Calculated properties

CaGeF$_4$ (Amm2, No. 38) by DFT-r2SCAN -> K$_0$ 67 GPa
HgCdMgS$_3$ (Imm2, No. 44) by DFT-PBEsol -> K$_0$ 59 GPa
CaPdAu4 (F-43m) by DFT-PBEsol -> K$_0$ 127 GPa
TiMo2Pt (F-43m) by MACE-MPA-0 (machine-learned potential) -> K$_0$ 234 GPa
Lu4Pd3PtBi4 (P-43m) by DFT-HSE06 -> K$_0$ 91 GPa
KGaO2 (P63/mmc) by MACE-MPA-0 (machine-learned potential) -> K$_0$ 102 GPa
InCrAg$_2$O$_4$ (C2/m, No. 12) by DFT-r2SCAN (remark: not the ground state) -> K$_0$ 142 GPa
W$_3$NbTa$_2$C$_4$ (Pm, No. 6) by DFT-r2SCAN -> K$_0$ 318 GPa